Calculations on O₆Pb₂TaZr in P4/mmm (under an applied pressure of 12 GPa) with MACE-MPA-0 (machine-learned potential) yield a mean atomic volume of 13 A^3/atom.
Calculations on Fe4Co3Pd in P4/mmm with MACE-MPA-0 (machine-learned potential) yield a mean atomic volume of 12 A^3/atom.
Calculations on Al₂CoCu in Cmmm with SevenNet-l3i5 (machine-learned potential) yield a mean atomic volume of 15 A^3/atom.
Calculations on Hf₂NbO₈Zr in Pmm2 with SevenNet-0 (machine-learned potential) yield a mean atomic volume of 11 A^3/atom.
Calculations on MoN₂Zr in P3̄m1 (+0.5% biaxial strain parallel to (0001)) with SevenNet-0 (machine-learned potential) yield a mean atomic volume of 11 A^3/atom.
With GGA-PBE, we obtain for ordered In₀.₅Ga₀.₅N in P3m1 a mean atomic volume of 14 A^3/atom.
With GGA-PBE, we obtain for Mg3SmMnCu in Cmmm a mean atomic volume of 21 A^3/atom.
With GGA-PBEsol, we obtain for ordered LiBa₀.₅Sr₀.₅H₃ in P4/mmm a mean atomic volume of 11 A^3/atom.